[HSE12s+SOC] Hf2SiGe3N8 (C2/m) (remark: doubtful: it includes the strain energy of another functional's geometry): ΔH_mix relative to Si₃Ge₃N₈ (R-3m) and Hf₃Ge₃N₈ (R-3m) = 118.6 meV per atom